DFT results

- monoclinic hafnium dioxide, (Nᵢ + Hᵢ) complex, charge +2, C1 symmetry, local vibrational mode: the highest of 4, mainly a stretch of N-H: r²SCAN (remark: the structure may be metastable in r2SCAN) anharmonic fundamental wavenumber (along this mode alone) 3079 cm-1, anharmonic first-overtone wavenumber 5992 cm-1, anharmonic fundamental wavenumber (with D in place of H) 2288 cm-1, anharmonic H/D wavenumber ratio 1.346, anharmonic change of the wavenumber (from the harmonic one) -5.1 %
- 4H-carborundum, (Hᵢ + Cl_C) complex, 4H polytype, charge +1, C1 symmetry, local vibrational mode: the highest of 3, mainly a stretch of Si-H: r²SCAN anharmonic fundamental wavenumber (along this mode alone) 2263 cm-1, anharmonic first-overtone wavenumber 4482 cm-1, anharmonic fundamental wavenumber (with D in place of H) 1629 cm-1, anharmonic H/D wavenumber ratio 1.389, anharmonic change of the wavenumber (from the harmonic one) -2.0 %
- monoclinic ordered Hf₀.₅Zr₀.₅O₂ (Pc), Hᵢ center, polar orthorhombic phase, Hf and Zr in alternate (001) planes, charge +1, C1 symmetry, local vibrational mode: the highest of 3, mainly a stretch of O-H: r²SCAN anharmonic fundamental wavenumber (along this mode alone) 3381 cm-1, anharmonic first-overtone wavenumber 6567 cm-1, anharmonic fundamental wavenumber (with D in place of H) 2497 cm-1, anharmonic H/D wavenumber ratio 1.354, anharmonic change of the wavenumber (from the harmonic one) -5.2 %
- elemental silicon, (Hᵢ + Pt_Si) complex, charge 0, Cs symmetry, local vibrational mode: the highest of 3, mainly a stretch of Pt-H: r²SCAN anharmonic fundamental wavenumber (along this mode alone) 1890 cm-1, anharmonic first-overtone wavenumber 3679 cm-1, anharmonic fundamental wavenumber (with D in place of H) 1360 cm-1, anharmonic H/D wavenumber ratio 1.389, anharmonic change of the wavenumber (from the harmonic one) -5.0 %
- quartz (silicon dioxide) (P3₂21), (Oᵢ + Hᵢ) complex, charge 0, C1 symmetry, local vibrational mode: the highest of 2, mainly a stretch of O-H: r²SCAN anharmonic fundamental wavenumber (along this mode alone) 3337 cm-1, anharmonic first-overtone wavenumber 6454 cm-1, anharmonic fundamental wavenumber (with D in place of H) 2474 cm-1, anharmonic H/D wavenumber ratio 1.349, anharmonic change of the wavenumber (from the harmonic one) -5.7 %